Relaxed structures from a DFT study of interstitial Ag at the Lomer edge dislocation in Si (Fd-3m)

They can include metastable forms and reference structures, such as a clean host or a free molecule. Learned potentials proposed many of the starting structures, and made any amorphous part.

The defect in the dipole's cell (AgSi560, charge +1), relaxed in r2SCAN:
561
Lattice="19.118 -19.3038 -1.9265 19.1181 19.3038 1.9234 0 0 15.3992" pbc="T T T"
Si 19.209 -17.246 -0.002
Si 21.224 -15.864 -0.002
Si 17.406 -15.833 -0.002
Si 15.894 -11.68 -0.001
Si 19.629 -11.738 -0.002
Si 23.469 -11.731 -0.003
Si 12.127 -11.554 -0.001
Si 25.449 -10.367 -0.003
Si 10.194 -10.291 -0.001
Si 14.05 -10.292 -0.001
Si 17.783 -10.319 -0.002
Si 21.551 -10.345 -0.003
Si 8.274 -6.474 -0.001
Si 12.113 -6.473 -0.001
Si 15.822 -6.312 -0.002
Si 19.523 -6.196 -0.003
Si 23.384 -6.172 -0.006
Si 27.343 -6.039 -0.005
Si 31.282 -6.039 -0.005
Si 10.193 -5.239 -0.001
Si 6.492 -5.024 -0.001
Si 13.895 -5.024 -0.001
Si 17.572 -4.816 -0.002
Si 21.385 -4.807 -0.004
Si 25.276 -4.748 -0.014
Si 33.348 -4.749 -0.013
Si 29.312 -4.582 -0.036
Si 9.003 -1.246 -0.001
Si 11.384 -1.246 -0.001
Si 5.417 -0.766 -0.001
Si 14.969 -0.765 -0.002
Si 1.553 -0.71 -0.001
Si 18.834 -0.71 -0.003
Si 22.697 -0.667 -0.006
Si 35.927 -0.667 -0.007
Si 26.603 -0.525 -0.018
Si 32.022 -0.526 -0.018
Si 18.866 -18.59 1.924
Si 17.586 -14.48 1.925
Si 21.399 -14.494 1.923
Si 19.537 -13.103 1.923
Si 23.399 -13.133 1.923
Si 15.832 -12.989 1.926
Si 10.194 -9.012 1.924
Si 14.048 -9.01 1.924
Si 17.78 -8.984 1.924
Si 21.548 -8.955 1.923
Si 25.446 -8.933 1.922
Si 29.312 -8.926 1.922
Si 8.262 -7.748 1.925
Si 12.125 -7.747 1.924
Si 15.891 -7.623 1.924
Si 19.624 -7.562 1.923
Si 23.465 -7.57 1.922
Si 27.375 -7.483 1.922
Si 10.193 -3.994 1.924
Si 6.586 -3.725 1.924
Si 13.801 -3.724 1.924
Si 17.377 -3.462 1.923
Si 21.191 -3.441 1.923
Si 25.094 -3.378 1.923
Si 33.531 -3.379 1.923
Si 29.312 -3.188 1.923
Si 8.506 -2.478 1.924
Si 11.881 -2.479 1.924
Si 4.993 -2.099 1.925
Si 15.393 -2.098 1.923
Si 19.181 -2.051 1.923
Si 23.021 -2.016 1.923
Si 35.603 -2.016 1.922
Si 26.924 -1.878 1.921
Si 31.699 -1.878 1.921
Ag 29.313 -0.625 1.95
Si 7.942 1.896 1.924
Si 12.445 1.895 1.924
Si 3.945 2.022 1.924
Si 16.443 2.022 1.923
Si 20.297 2.057 1.923
Si 24.085 2.112 1.923
Si 34.54 2.113 1.921
Si 27.609 2.509 1.921
Si 31.016 2.508 1.922
Si 10.193 3.112 1.924
Si 6.048 3.345 1.924
Si 14.338 3.344 1.924
Si 18.281 3.44 1.924
Si 22.101 3.47 1.923
Si 25.68 3.739 1.922
Si 32.944 3.739 1.922
Si 29.313 4.005 1.922
Si 8.257 7.485 1.924
Si 12.13 7.485 1.924
Si 16.036 7.572 1.924
Si 19.877 7.565 1.923
Si 23.612 7.624 1.923
Si 27.38 7.749 1.923
Si 10.194 8.928 1.923
Si 14.056 8.936 1.924
Si 17.954 8.958 1.924
Si 21.722 8.985 1.923
Si 25.455 9.011 1.923
Si 23.684 12.992 1.923
Si 16.122 13.13 1.921
Si 19.982 13.107 1.923
Si 18.12 14.496 1.922
Si 21.933 14.486 1.923
Si 19.208 -17.247 3.85
Si 21.223 -15.864 3.848
Si 19.629 -11.738 3.849
Si 23.469 -11.731 3.848
Si 25.449 -10.367 3.848
Si 10.194 -10.292 3.85
Si 14.05 -10.293 3.849
Si 17.784 -10.318 3.849
Si 21.552 -10.345 3.848
Si 8.274 -6.474 3.85
Si 12.113 -6.474 3.849
Si 15.821 -6.312 3.849
Si 19.522 -6.197 3.849
Si 27.342 -6.039 3.849
Si 31.282 -6.039 3.85
Si 10.193 -5.239 3.849
Si 6.492 -5.024 3.85
Si 13.895 -5.024 3.849
Si 17.571 -4.816 3.849
Si 21.385 -4.807 3.849
Si 9.003 -1.246 3.849
Si 11.383 -1.246 3.849
Si 5.417 -0.766 3.85
Si 14.969 -0.765 3.849
Si 18.834 -0.709 3.849
Si 7.549 0.545 3.849
Si 12.837 0.545 3.849
Si 3.613 0.669 3.85
Si 16.774 0.67 3.849
Si 20.639 0.714 3.848
Si 28.098 1.255 3.832
Si 30.526 1.255 3.833
Si 10.193 4.573 3.849
Si 6.172 4.742 3.849
Si 14.215 4.742 3.849
Si 18.106 4.81 3.849
Si 21.92 4.823 3.85
Si 29.313 5.247 3.848
Si 8.233 6.038 3.849
Si 12.154 6.037 3.849
Si 16.106 6.17 3.849
Si 19.969 6.2 3.849
Si 23.674 6.314 3.85
Si 27.389 6.476 3.849
Si 31.236 6.477 3.848
Si 17.958 10.347 3.849
Si 21.725 10.319 3.848
Si 25.457 10.293 3.849
Si 14.06 10.371 3.849
Si 16.04 11.733 3.849
Si 19.881 11.741 3.849
Si 23.614 11.68 3.848
Si 12.131 11.82 3.849
Si 22.128 15.841 3.849
Si 18.314 15.863 3.849
Si 20.324 17.252 3.848
Si 17.404 -15.834 3.851
Si 15.894 -11.678 3.851
Si 12.126 -11.555 3.85
Si 23.384 -6.173 3.851
Si 25.276 -4.748 3.858
Si 33.348 -4.749 3.859
Si 29.312 -4.583 3.88
Si 1.553 -0.71 3.85
Si 22.697 -0.667 3.851
Si 35.927 -0.666 3.85
Si 26.603 -0.525 3.861
Si 32.022 -0.525 3.861
Si 24.486 0.786 3.855
Si 34.139 0.787 3.853
Si 25.604 5.03 3.852
Si 33.021 5.03 3.851
Si 18.858 -18.591 5.774
Si 17.586 -14.481 5.776
Si 21.399 -14.494 5.773
Si 19.536 -13.104 5.774
Si 23.399 -13.133 5.773
Si 15.826 -12.996 5.772
Si 10.194 -9.013 5.775
Si 14.047 -9.011 5.775
Si 17.779 -8.985 5.775
Si 21.547 -8.956 5.774
Si 25.446 -8.933 5.773
Si 29.312 -8.925 5.773
Si 8.262 -7.748 5.775
Si 12.124 -7.748 5.774
Si 15.891 -7.624 5.774
Si 19.623 -7.563 5.774
Si 23.464 -7.571 5.776
Si 27.373 -7.483 5.776
Si 10.193 -3.994 5.774
Si 6.585 -3.724 5.774
Si 13.802 -3.724 5.774
Si 17.381 -3.46 5.773
Si 21.205 -3.437 5.773
Si 25.15 -3.338 5.773
Si 33.475 -3.338 5.774
Si 29.313 -3.092 5.777
Si 8.505 -2.478 5.774
Si 11.881 -2.479 5.774
Si 4.99 -2.099 5.775
Si 15.396 -2.098 5.773
Si 19.189 -2.052 5.773
Si 23.043 -2.018 5.774
Si 35.581 -2.018 5.774
Si 27.045 -1.889 5.773
Si 31.58 -1.889 5.773
Si 7.941 1.896 5.774
Si 12.445 1.895 5.774
Si 3.944 2.022 5.775
Si 16.443 2.022 5.774
Si 20.298 2.057 5.774
Si 24.085 2.109 5.783
Si 34.54 2.109 5.781
Si 27.628 2.478 5.788
Si 30.997 2.478 5.789
Si 10.193 3.112 5.774
Si 6.048 3.345 5.774
Si 14.338 3.344 5.774
Si 18.282 3.44 5.774
Si 22.103 3.47 5.777
Si 25.697 3.717 5.769
Si 32.928 3.717 5.768
Si 29.313 3.993 5.767
Si 8.257 7.485 5.774
Si 12.13 7.485 5.774
Si 16.036 7.572 5.774
Si 19.877 7.565 5.774
Si 23.611 7.625 5.775
Si 27.38 7.748 5.774
Si 10.194 8.929 5.775
Si 14.056 8.936 5.774
Si 17.954 8.958 5.774
Si 21.722 8.985 5.774
Si 25.456 9.01 5.774
Si 23.684 12.991 5.773
Si 16.122 13.131 5.777
Si 19.983 13.106 5.774
Si 18.12 14.496 5.775
Si 21.933 14.486 5.774
Si 19.206 -17.248 7.698
Si 21.221 -15.865 7.697
Si 17.397 -15.84 7.698
Si 15.89 -11.684 7.699
Si 19.629 -11.738 7.698
Si 23.469 -11.731 7.698
Si 12.124 -11.56 7.698
Si 25.449 -10.367 7.698
Si 10.194 -10.294 7.699
Si 14.048 -10.296 7.698
Si 17.78 -10.322 7.698
Si 21.551 -10.344 7.698
Si 8.274 -6.473 7.699
Si 12.113 -6.473 7.698
Si 15.822 -6.311 7.698
Si 19.525 -6.195 7.698
Si 23.391 -6.165 7.697
Si 27.348 -6.029 7.696
Si 31.276 -6.029 7.697
Si 10.193 -5.239 7.699
Si 6.492 -5.024 7.699
Si 13.896 -5.024 7.699
Si 17.573 -4.816 7.698
Si 21.388 -4.806 7.698
Si 25.283 -4.737 7.697
Si 33.341 -4.738 7.698
Si 29.312 -4.566 7.698
Si 9.003 -1.246 7.699
Si 11.384 -1.246 7.699
Si 5.415 -0.766 7.699
Si 14.971 -0.765 7.698
Si 1.547 -0.709 7.7
Si 18.84 -0.709 7.698
Si 22.711 -0.666 7.699
Si 35.914 -0.665 7.698
Si 26.652 -0.542 7.699
Si 31.973 -0.542 7.699
Si 7.548 0.545 7.699
Si 12.838 0.545 7.699
Si 3.609 0.669 7.699
Si 16.777 0.669 7.698
Si 20.648 0.713 7.698
Si 24.518 0.768 7.699
Si 34.108 0.768 7.698
Si 28.122 1.236 7.705
Si 30.503 1.235 7.705
Si 10.193 4.574 7.699
Si 6.172 4.742 7.699
Si 14.215 4.742 7.699
Si 18.107 4.81 7.699
Si 21.921 4.822 7.701
Si 25.609 5.02 7.696
Si 33.015 5.02 7.695
Si 29.312 5.235 7.699
Si 8.233 6.038 7.699
Si 12.154 6.038 7.699
Si 16.106 6.17 7.699
Si 19.97 6.199 7.7
Si 23.679 6.308 7.696
Si 27.391 6.469 7.696
Si 31.233 6.469 7.695
Si 17.959 10.347 7.7
Si 21.726 10.319 7.699
Si 25.458 10.292 7.699
Si 14.06 10.37 7.7
Si 16.041 11.732 7.702
Si 19.882 11.74 7.7
Si 23.615 11.68 7.699
Si 12.132 11.82 7.703
Si 22.123 15.842 7.699
Si 18.301 15.867 7.699
Si 20.316 17.251 7.698
Si 18.858 -18.591 9.622
Si 17.585 -14.482 9.62
Si 21.399 -14.494 9.622
Si 19.536 -13.105 9.621
Si 23.398 -13.134 9.622
Si 15.826 -12.996 9.625
Si 10.194 -9.013 9.623
Si 14.048 -9.011 9.622
Si 17.78 -8.984 9.622
Si 21.549 -8.953 9.622
Si 25.448 -8.929 9.622
Si 29.312 -8.922 9.622
Si 8.262 -7.748 9.623
Si 12.125 -7.748 9.623
Si 15.891 -7.624 9.623
Si 19.624 -7.562 9.622
Si 23.467 -7.566 9.622
Si 27.375 -7.478 9.622
Si 10.193 -3.993 9.624
Si 6.585 -3.724 9.624
Si 13.803 -3.723 9.623
Si 17.383 -3.46 9.622
Si 21.208 -3.436 9.622
Si 25.155 -3.34 9.622
Si 33.47 -3.341 9.622
Si 29.313 -3.103 9.622
Si 8.505 -2.478 9.623
Si 11.881 -2.479 9.624
Si 4.99 -2.099 9.624
Si 15.397 -2.098 9.623
Si 19.191 -2.053 9.623
Si 23.047 -2.02 9.622
Si 35.576 -2.02 9.622
Si 27.051 -1.895 9.622
Si 31.574 -1.896 9.622
Si 7.941 1.895 9.624
Si 12.446 1.895 9.624
Si 3.943 2.022 9.624
Si 16.445 2.022 9.623
Si 20.3 2.056 9.623
Si 24.096 2.101 9.623
Si 34.529 2.102 9.621
Si 27.619 2.479 9.622
Si 31.005 2.478 9.623
Si 10.193 3.112 9.624
Si 6.047 3.344 9.624
Si 14.339 3.344 9.624
Si 18.284 3.439 9.623
Si 22.109 3.463 9.623
Si 25.696 3.72 9.622
Si 32.928 3.72 9.622
Si 29.313 3.987 9.622
Si 8.257 7.486 9.624
Si 12.13 7.486 9.624
Si 16.036 7.572 9.624
Si 19.877 7.566 9.624
Si 23.616 7.619 9.623
Si 27.382 7.743 9.623
Si 10.194 8.93 9.625
Si 14.056 8.936 9.625
Si 17.954 8.958 9.625
Si 21.725 8.982 9.623
Si 25.458 9.007 9.623
Si 23.683 12.992 9.623
Si 16.115 13.138 9.624
Si 19.98 13.108 9.623
Si 18.117 14.498 9.624
Si 21.932 14.487 9.623
Si 19.208 -17.247 11.546
Si 21.223 -15.864 11.547
Si 17.404 -15.834 11.544
Si 15.894 -11.679 11.546
Si 19.629 -11.738 11.546
Si 23.47 -11.731 11.546
Si 12.126 -11.555 11.546
Si 25.449 -10.367 11.545
Si 10.194 -10.292 11.548
Si 14.05 -10.293 11.547
Si 17.784 -10.319 11.547
Si 21.551 -10.345 11.545
Si 8.274 -6.474 11.548
Si 12.113 -6.473 11.548
Si 15.822 -6.312 11.547
Si 19.524 -6.195 11.547
Si 23.391 -6.165 11.547
Si 27.348 -6.029 11.547
Si 31.276 -6.029 11.548
Si 10.193 -5.239 11.548
Si 6.492 -5.024 11.548
Si 13.896 -5.024 11.548
Si 17.573 -4.816 11.547
Si 21.388 -4.807 11.546
Si 25.283 -4.738 11.546
Si 33.341 -4.738 11.547
Si 29.312 -4.566 11.546
Si 9.003 -1.246 11.548
Si 11.384 -1.246 11.549
Si 5.415 -0.766 11.549
Si 14.971 -0.765 11.548
Si 1.547 -0.71 11.549
Si 18.84 -0.709 11.547
Si 22.711 -0.666 11.546
Si 35.914 -0.665 11.545
Si 26.652 -0.542 11.544
Si 31.973 -0.542 11.544
Si 7.548 0.545 11.549
Si 12.838 0.545 11.548
Si 3.609 0.669 11.549
Si 16.777 0.669 11.548
Si 20.648 0.713 11.547
Si 24.517 0.767 11.546
Si 34.108 0.768 11.544
Si 28.121 1.236 11.54
Si 30.503 1.235 11.541
Si 10.193 4.573 11.548
Si 6.172 4.742 11.548
Si 14.215 4.742 11.548
Si 18.107 4.809 11.548
Si 21.921 4.821 11.545
Si 25.609 5.019 11.549
Si 33.015 5.02 11.548
Si 29.313 5.234 11.546
Si 8.233 6.038 11.548
Si 12.154 6.037 11.548
Si 16.106 6.169 11.548
Si 19.97 6.199 11.547
Si 23.68 6.308 11.549
Si 27.391 6.468 11.549
Si 31.234 6.469 11.548
Si 17.956 10.349 11.548
Si 21.725 10.319 11.546
Si 25.458 10.292 11.547
Si 14.058 10.374 11.549
Si 16.039 11.736 11.549
Si 19.881 11.741 11.547
Si 23.614 11.68 11.547
Si 12.13 11.826 11.548
Si 22.122 15.843 11.548
Si 18.298 15.868 11.548
Si 20.314 17.251 11.548
Si 18.866 -18.59 13.472
Si 17.586 -14.48 13.47
Si 21.399 -14.494 13.472
Si 19.537 -13.103 13.471
Si 23.399 -13.133 13.471
Si 15.832 -12.989 13.471
Si 10.194 -9.012 13.473
Si 14.048 -9.01 13.472
Si 17.78 -8.985 13.472
Si 21.547 -8.956 13.47
Si 25.446 -8.933 13.471
Si 29.312 -8.925 13.471
Si 8.262 -7.748 13.473
Si 12.125 -7.747 13.473
Si 15.891 -7.623 13.472
Si 19.623 -7.562 13.471
Si 23.464 -7.571 13.468
Si 27.373 -7.483 13.468
Si 10.193 -3.994 13.473
Si 6.585 -3.724 13.473
Si 13.802 -3.724 13.473
Si 17.381 -3.461 13.472
Si 21.205 -3.437 13.471
Si 25.15 -3.338 13.47
Si 33.475 -3.339 13.47
Si 29.313 -3.092 13.467
Si 8.505 -2.478 13.473
Si 11.881 -2.479 13.473
Si 4.991 -2.099 13.474
Si 15.396 -2.098 13.472
Si 19.189 -2.052 13.472
Si 23.043 -2.019 13.47
Si 35.581 -2.019 13.469
Si 27.045 -1.889 13.471
Si 31.58 -1.889 13.471
Si 7.941 1.895 13.473
Si 12.445 1.895 13.473
Si 3.944 2.022 13.473
Si 16.443 2.022 13.472
Si 20.298 2.057 13.471
Si 24.085 2.108 13.463
Si 34.54 2.109 13.461
Si 27.628 2.478 13.458
Si 30.997 2.477 13.458
Si 10.193 3.112 13.473
Si 6.048 3.344 13.473
Si 14.339 3.344 13.473
Si 18.283 3.439 13.473
Si 22.103 3.469 13.47
Si 25.697 3.716 13.477
Si 32.928 3.717 13.476
Si 29.313 3.993 13.478
Si 8.258 7.486 13.473
Si 12.13 7.486 13.473
Si 16.036 7.572 13.473
Si 19.877 7.565 13.472
Si 23.611 7.625 13.47
Si 27.38 7.748 13.471
Si 10.194 8.93 13.472
Si 14.056 8.936 13.472
Si 17.954 8.957 13.472
Si 21.722 8.985 13.471
Si 25.456 9.01 13.472
Si 23.683 12.992 13.472
Si 16.115 13.138 13.474
Si 19.98 13.108 13.472
Si 18.117 14.497 13.472
Si 21.932 14.486 13.472
Si 7.549 0.545 15.398
Si 12.837 0.545 15.398
Si 3.613 0.669 15.399
Si 16.774 0.67 15.397
Si 20.639 0.714 15.397
Si 24.486 0.786 15.39
Si 34.139 0.787 15.389
Si 28.101 1.252 15.411
Si 30.525 1.251 15.412
Si 10.193 4.574 15.398
Si 6.172 4.742 15.398
Si 14.215 4.742 15.398
Si 18.106 4.81 15.397
Si 21.92 4.823 15.396
Si 25.603 5.031 15.393
Si 33.021 5.03 15.392
Si 29.312 5.247 15.396
Si 8.233 6.038 15.398
Si 12.154 6.038 15.398
Si 16.105 6.17 15.398
Si 19.969 6.2 15.397
Si 23.674 6.315 15.395
Si 27.389 6.476 15.396
Si 31.236 6.477 15.396
Si 17.959 10.346 15.397
Si 21.726 10.319 15.397
Si 25.457 10.293 15.397
Si 14.06 10.37 15.397
Si 16.042 11.731 15.395
Si 19.881 11.741 15.397
Si 23.614 11.68 15.397
Si 12.132 11.821 15.394
Si 22.123 15.842 15.397
Si 18.301 15.867 15.397
Si 20.317 17.251 15.397
